{"compound": "chalcopyrite SnBeP2", "system": "(110) slab, 3.8 Å thick film", "method": "PBE", "E_vac − E_CBM [eV]": 4.25}
{"compound": "Pd2SrP2", "space_group": "I4/mmm, no. 139", "system": "(100) slab, 4.2 Å thick film", "method": "PBEsol", "remark": "doubtful", "density of states within about 0.2 eV of the Fermi energy [states/eV per atom]": 0.266}
{"compound": "Ta2O5", "space_group": "Cmmm", "system": "(010) surface, 19.5 Å film", "method": "r2SCAN", "mean nearest-neighbor separation [Å]": 1.933, "z_max − z_min of the slab's atomic positions [Å]": 17.56, "shortest interatomic distance d_min [Å]": 1.882}
{"compound": "GaRu3", "space_group": "I4/mmm, no. 139", "method": "PBEsol", "volume per atom [Å^3/atom]": 13.5}